We ran LAK on r2SCAN geometries on In-doped ZnSe (F-43m, 6.9×10²⁰ cm⁻³, 3.12% of Zn sites substituted) (neutral dopants in a periodic supercell, undoped r2SCAN lattice parameters, without SOC) (remark: not checked against measurements; its carriers are neither clearly free nor bound) and found that its mean energy of the minority-spin In s level in the conduction band (above the valence band edge) is 3.14 eV, its bottom of the minority-spin In s level in the conduction band (above the valence band edge) is 3.01 eV, its top of the minority-spin In s level in the conduction band (above the valence band edge) is 3.22 eV, its filling of the minority-spin In s level in the conduction band is 0.0 % and its share on In of the minority-spin In s level in the conduction band is 37 %.